Simulation summary

| Compound | Symmetry | Functional | Remark | Result |
|---|---|---|---|---|
| AsGaIn<sub>5</sub>P<sub>5</sub> | P3m1, trigonal | GFN1-xTB (tight binding) | without LO-TO splitting | maximum zone-center phonon frequency (no LO-TO splitting) 362 1/cm |
| LaCuIrP<sub>2</sub> (lanthanum copper iridium phosphide) | I-4m2, tetragonal | HSE06 | - | formation energy -0.92 eV atom⁻¹ |
| NbTi3Ge2 | I4mm | r2SCAN | - | formation energy -0.61 eV atom⁻¹ |
| W-Mn-Al compound WMnAl | I4mm, tetragonal | HISS | - | cell volume per atom 13.3 Å3/atom |